DFT (r2SCAN) gives the Ta-Ni compound TaNi (R3̄m) a formation energy of -0.3 eV atom⁻¹. DFT (r2SCAN) gives K2C3O3N3H (Cmcm) a formation energy of -1.0 eV atom⁻¹. DFT (r2SCAN) predicts that sodium gadolinium sulfide (NaGd₄S₅) (I4/m) has a formation energy of -2.2 eV atom⁻¹. DFT (r2SCAN) predicts that Tm2Rh3In (P-3m1) has a formation energy of -0.9 eV atom⁻¹.